Calculated properties

Cu3Au-type Ag$_3$Au, (111) slab, film thickness 7.2 Å by PET-OMAD-S (machine-learned potential) => surface energy per unit area 1.01 J m-2
Ge$_5$C$_3$ [Cm], (010) slab, film thickness 5.0 Å by DFT-PBEsol => surface energy per unit area 0.50 J m-2
WRuO$_4$ [Cmmm], (100) slab, film thickness 13.5 Å by RPBE (remark: doubtful: it includes the strain energy of another functional's geometry) => surface energy per unit area 0.93 J m-2
ordered PbSe$_{0.5}$Te$_{0.5}$ [R$\bar{3}$m], (11$\bar{2}$0) slab, film thickness 6.7 Å by CHGNet 0.3.0 (machine-learned potential) => surface energy per unit area 0.20 J m-2
WGeSi [I4mm], (110) slab, film thickness 4.6 Å by DFT (LDA) (remark: doubtful: it includes the strain energy of another functional's geometry) => surface energy per unit area 2.23 J m-2
indium(I) chloride [Cmcm], (001) slab, film thickness 13.4 Å by DFT-r2SCAN => surface energy per unit area 0.14 J m-2
silver sulphide [Cmcm], (010) slab, film thickness 14.8 Å by PET-OMat-S (machine-learned potential) => surface energy per unit area 0.12 J m-2
ZnAg3 [P63/mmc], (0001) surface, 6.9 Å film by WC (remark: doubtful: it includes the strain energy of another functional's geometry) => surface energy per unit area 0.97 J m-2
ordered Sn$_{0.5}$Ge$_{0.5}$Te [C2/m], (11$\bar{2}$0) slab, film thickness 8.6 Å by DFT-PBEsol => surface energy per unit area 0.31 J m-2
AlSc$_2$N$_3$ [Immm], (001) slab, film thickness 13.9 Å by PET-MAD-S 1.6 (machine-learned potential) => surface energy per unit area 3.03 J m-2
CdMnTe$_2$ [R3m], (11$\bar{2}$0) slab, film thickness 4.6 Å by vdW-DF2 (remark: not the ground state; doubtful: it includes the strain energy of another functional's geometry) => surface energy per unit area 0.32 J m-2
cubic strontium fluoride, (111) slab, film thickness 13.5 Å by PBEsol+D3(BJ) (remark: doubtful: it includes the strain energy of another functional's geometry) => surface energy per unit area 0.60 J m-2; vs experiment: surface energy 0.43 J/m² (single crystal, (111) face, cleavage)